DFT results

At the HISS level, SrSn4Se5 (space group Immm) (uniaxially strained by -3% along [010], zero transverse strain) shows a calculated lowest direct band-gap energy E_dir of 0.450 eV, an energy difference ΔE with respect to the unstrained lattice of 11.78 meV/atom and a uniaxial stress (+ tensile, − compressive) of -4.786 GPa.
At the r2SCAN meta-GGA level, RbLi2InBr4Cl2 (space group P-1) shows a max. Γ phonon freq. (computed cell) of 291.9 cm^-1 and a ΔH_mix relative to RbLi2InCl6 (R-3) and RbLi2InBr6 (R-3) of -0.337 meV/atom.
According to r2SCAN meta-GGA, Ga2Al3PBi4 (space group R3m) has a formation energy per atom of -0.07 eV/atom.
According to r2SCAN meta-GGA, La2ZnCu3 (space group Pmm2) has a mean atomic volume of 21.2 Å³/atom.
According to PET-OMat-S (machine-learned potential), Au3Zn2Al (space group Cmmm) (at p = 5 GPa) has a mean atomic volume of 15.6 Å³/atom.
According to r2SCAN+rVV10, SnGe3Se3Te (space group Pm) (-2.4% (001) biaxial strain, out-of-plane dimension fixed) has an energy difference ΔE with respect to the unstrained lattice of 8.704 meV/atom and a mean in-plane stress σ_∥ (positive = tensile) of -2.356 GPa.
According to RPA@r2SCAN, thallium niobate (space group R3m) has a formation energy per atom of -2.20 eV/atom.
At the r2SCAN meta-GGA level, ordered Sn0.4Si0.1Ge0.5 (space group R3m) (at p = 0.5 GPa) shows an a of 4.236 Å, a lattice constant c of 52.24 Å, a crystal density of 5.314 g/cm3, a mean nearest-neighbor separation of 2.532 Å, a minimum first-shell distance around Ge of 2.396 Å and a longest Ge bond length in the first coordination shell of 2.614 Å.
According to GGA-PBEsol, CdZn6S7 (space group R3m) has a Θ_D (elastic) of 328.2 K.
At the PET-OMat-S (machine-learned potential) level, YLu3Al4 (space group Im-3m) shows a bulk elastic modulus of 67 GPa.
At the MACE-MPA-0 (machine-learned potential) level, LaFe2C2 (space group I4/mmm) shows a bulk elastic modulus of 145 GPa.
According to r2SCAN meta-GGA, ordered YSb0.2As0.8 (space group Immm) has a formation energy per atom of -1.73 eV/atom.
According to GGA-PBEsol, CsPdBr3 (space group C2/m) (under biaxial strain of +3% in the (100) plane) (remark: without LO-TO splitting) has a highest phonon wavenumber at q = 0 (without LO–TO splitting) of 265 cm^-1.
According to optB88-vdW, BaSrCa2Sn2 (space group Pmn2_1) (remark: doubtful: it includes the strain energy of another functional's geometry) has a formation energy per atom of -0.77 eV/atom.
According to r2SCAN+rVV10, ZrIr2 (space group Cmmm) has a density of electronic states g(E) within roughly 0.2 eV on either side of the Fermi level of 0.556 states/eV per atom.
According to EAM (force field), NiCuAl2 (space group P-6m2) (remark: doubtful: it relaxed to a cell whose proportions differ from the given one's by over 8%) has a polycrystalline shear modulus in the Voigt-Reuss-Hill approximation of 23.28 GPa, a polycrystalline Young's modulus (Hill) of 63.19 GPa, a single-crystal elastic constant C11 of 116.2 GPa, a single-crystal elastic constant C12 of 70.02 GPa, a single-crystal elastic constant C13 of 47.14 GPa and a single-crystal elastic constant C33 of 107.2 GPa.
According to DFT-LDA, Mg2CdSc6Hg3 (space group Cmmm) has a density of electronic states g(E) within roughly 0.4 eV on either side of the Fermi level of 1.027 states/eV per atom.
According to r2SCAN meta-GGA, Ti2Al5Ag (space group Amm2) has a mean atomic volume of 15.8 Å³/atom.
At the r2SCAN meta-GGA level, Sc2Al (space group I4/mmm) shows a density of electronic states g(E) within roughly 0.2 eV on either side of the Fermi level of 0.929 states/eV per atom, a Fermi velocity averaged over the Fermi surface of 2.901 10⁵ m/s, an isotropically averaged Drude plasma energy of 3.526 eV, a ħω_p,ab of 3.698 eV, an intraband plasma energy for polarisation parallel to the c axis of 3.152 eV and a direction-averaged resistivity scaling figure of merit (ρ_0λ) of 13.91 10⁻¹⁶ Ω m².
According to HSE06 hybrid DFT, AgCu2I4 (space group P-42m) (+2.4% biaxial strain in the (001) plane) has a calculated band gap of 0.00 eV.
At the r2SCAN+D3(BJ) level, Tl3Ga3S3Te2Se (space group P31m) shows a crystal density of 6.228 g/cm3, a mean nearest-neighbor separation of 2.565 Å, an a of 6.811 Å, a lattice constant c of 8.314 Å and an average Tl-site bond length (4 nearest neighbors) of 2.735 Å.
At the HSE06 hybrid DFT level, TaNi5 (space group F-43m) (+2.4% uniaxial strain along [111]) (remark: without LO-TO splitting) shows a highest phonon wavenumber at q = 0 (without LO–TO splitting) of 453 cm^-1.
According to MACE-MPA-0 (machine-learned potential), LaZrZn6 (space group P-6m2) has a mean atomic volume of 18.7 Å³/atom.
At the PBEsol+D3(BJ) level, SrCu3Ag2 (space group Imm2) shows a density of electronic states g(E) within roughly 0.4 eV on either side of the Fermi level of 0.425 states/eV per atom and a ΔH_mix relative to SrAg5 (F-43m) and SrCu5 (F-43m) of 74.42 meV/atom.
At the r2SCAN meta-GGA level, ZrVC (space group Cmmm) (fixed TiVC cell) shows a mean nearest-neighbor separation of 2.031 Å and an average Zr-site bond length (3 nearest neighbors) of 2.108 Å.
At the PET-OMAD-S (machine-learned potential) level, AlGa3S4Te2 (space group Cm) shows a speed of sound (shear waves, polycrystal) of 2.172 km/s and a Θ_D (elastic) of 244.2 K.
According to PET-MAD-S 1.6+D3(BJ) (machine-learned potential), Ga7As6P (space group I-4m2) has a mean atomic volume of 22.1 Å³/atom.
At the SevenNet-l3i5 (machine-learned potential) level, Fe2RuCd3 (space group P4/mmm) (remark: doubtful: it relaxed to a cell whose proportions differ from the given one's by over 8%) shows a mean atomic volume of 16.4 Å³/atom.
At the r2SCAN+SOC level, Sr2CdAu (space group Amm2) (fixed Sr2MgAu cell) shows a density of electronic states g(E) within roughly 0.2 eV on either side of the Fermi level of 0.653 states/eV per atom and a Fermi velocity averaged over the Fermi surface of 4.230 10⁵ m/s.
According to r2SCAN meta-GGA, bismuth oxyselenide (space group I4/mmm) (under biaxial strain of -1.5% in the (110) plane) (remark: without LO-TO splitting) has a highest phonon wavenumber at q = 0 (without LO–TO splitting) of 459 cm^-1.
According to PET-OMat-S (machine-learned potential), BaPdZnAl (space group R3m) has a polycrystalline shear modulus in the Voigt-Reuss-Hill approximation of 15.79 GPa, a polycrystalline Young's modulus (Hill) of 42.64 GPa, a single-crystal elastic constant C11 of 98.78 GPa, a single-crystal elastic constant C12 of 47.60 GPa, a single-crystal elastic constant C13 of 22.18 GPa and a single-crystal elastic constant C33 of 64.82 GPa.
According to HSEsol, Pt5InP (space group P4/mmm) has a density of electronic states g(E) within roughly 0.2 eV on either side of the Fermi level of 0.123 states/eV per atom.